Simulation summary

According to WC, AuCuHgS4Sn in I-4, #82 has a calculated band gap of 0.00 eV.
At the LDA level, ordered Hg0.5Cd0.25Zn0.25O in I-42m, #121 shows a calculated band gap of 0.00 eV.
According to HSE, Cs2MgTe4Ti in I-42m, #121 has a calculated band gap of 2.25 eV.
According to r²SCAN, CdInSbTe in R3m, #160 has a calculated band gap of 0.46 eV.